Task: estimate the HSE06 on r2SCAN geometries result for a Zn atom (bonded to 4 O at 1.92 to 2.08 Å) (the higher in coupling of 2 such) in amorphous Ga-Zn oxide (Ga:Zn = 1:5) (defect-free, quenched sample 6) (remark: such values missed their lab check; a learned potential made the glass).
Answer: ⁶⁷Zn quadrupole coupling constant (C_Q) 23.4 MHz